Simulation summary

Within DD-RSH-CAM, a copper atom occupying a hafnium lattice site (Cu_{Hf}) in hafnon (hafnium(IV) silicate) (remark: this method missed its lab check) is found to have a highest thermodynamically stable charge state of 1 e and a lowest charge state that is stable of -3 e.